InGa4AsSb4 (R3m), (11-20) surface, 6.5 Å film / DFT-HSE06 / valence band maximum below the vacuum level 5.05 eV
Rb2NbF6 (P-3m1), O_F, 8.33% O-doped / r2SCAN-L / density of states within about 0.4 eV of the Fermi energy 0.597 states/eV per atom
ZrTi3Au4 (P4mm), Hf_Zr, 1 out of 4 / AM05 / density of states within about 0.4 eV of the Fermi energy 0.612 states/eV per atom
Hf2CSi (P63/mmc), (11-20) surface, 4.9 Å film / PET-OMat-S (machine-learned potential) / surface formation energy 2.06 J/m²
SnGeSe2 (P2_1/m), sheet, 2-layer stack / optB86b-vdW / valence band maximum below the vacuum level 4.76 eV
Ca3Y (P4/nmm), (001) surface, 21.5 Å film / DFT-HSE06 / calculated energy gap 0.00 eV
MnPd5Ga (P4/mmm), Ag_Pd (12-fold site), 1 out of 20 / DFT-r2SCAN / density of states within about 0.4 eV of the Fermi energy 0.509 states/eV per atom / spin polarization ratio near the Fermi energy -5.10 % / total magnetic moment per cell 17.22 Bohr magnetons / largest local magnetic moment (spin contribution) 4.107 Bohr magnetons
Ag8P (I4/mmm), neutral H_i, supercell of 27 atoms / DFT-r2SCAN / max. displacement of host atoms 0.061 Å
Hf2ZrC2N (P-3m1), (11-20) surface, 6.5 Å film / DFT-PBEsol / calculated energy gap 0.00 eV
Zr3NbSe8 (R-3m), sheet, 1 monolayer / PBEsol+DMFT / calculated energy gap 0.00 eV
HfRhCuZn(110) surface (F-43m), thickness t = 10.9 Å / DFT (LDA) / vacuum work function 4.47 eV
SnSi2Ge3 (C222_1) / DFT-r2SCAN / incompressibility 73 GPa
Y5InTe4 (I4/m) / DFT-r2SCAN / heat of formation -1.41 eV per atom
rhombohedral BaBiO3, P_O, 1 out of 18 / SevenNet-l3i5 (machine-learned potential) / substitution energy 4.29 eV
Nb2Co3Cu(010) surface (Ama2), thickness t = 12.3 Å / DFT-PBEsol / vacuum work function 4.31 eV
Sn3PtS8 (P-3m1) / HSE06+D3 / harmonic average of the effective mass of holes over crystal directions 0.711 m_0 / mixing energy relative to SnS2 and PtS2 in the P-3m1 structure -9.905 meV/atom
InAlGaSe3 (Cm) / PET-OMAD-S+D3(BJ) (machine-learned potential) / heat of formation -0.50 eV per atom
Sc3AsTe3 (P2_1/m), neutral V_As, 28-atom simulation cell, with respect to the elemental phases / DFT-PBEsol / formation energy E_f 3.59 eV
Pb4SnS5 (C2/m), As_S (next to 5 Pb and 1 Sn), 1 out of 15 / DFT (LDA) (remark: doubtful: it includes the strain energy of another functional's geometry) / substitution energy 1.00 eV
Ge2O3 (R-3) / rev-vdW-DF2 / harmonic average of the effective mass of holes over crystal directions 0.843 m_0
SnTe5(100) surface (P2/m), thickness t = 16.4 Å / r2SCAN+D3(BJ)-ATM / vacuum work function 5.22 eV
RuIrNi2Al4 (R-3m), In_Ir, 1 out of 4 / DFT-PBEsol / density of states within about 0.4 eV of the Fermi energy 0.470 states/eV per atom
La2Rh4ZnGa3 (P-4m2) / DFT-HSE06 / density of states within about 0.4 eV of the Fermi energy 0.383 states/eV per atom
VMo2(010) surface (Cmcm), thickness t = 13.0 Å / DFT-PBEsol / vacuum work function 4.61 eV